First-principles data

- CaMg₂PBi (#156), (112̄0) surface plane, film 8.9 angstroms in thickness: optPBE-vdW (remark: doubtful: it includes the strain energy of another functional's geometry) surface formation energy 0.68 J m⁻²
- Mg-Pd-Au compound MgPdAu₆ (#69), (110) surface plane, film 7.0 angstroms in thickness: EAM (force field) surface formation energy 0.90 J m⁻²
- CsIrS2 (P63/mmc), (11-20) surface, 5.6 Å film: DFT-PBEsol surface formation energy 0.75 J m⁻²
- ScTe (P4/nmm), (110) surface, 8.4 Å film: DFT-PBEsol surface formation energy 0.50 J m⁻²